GGA-PBEsol run on GaSb, boron-for-antimony substitution (B_Sb), in the q = -2 charge state finished: B-Ga bond length (4 nearest Ga atoms) = 2.13 Å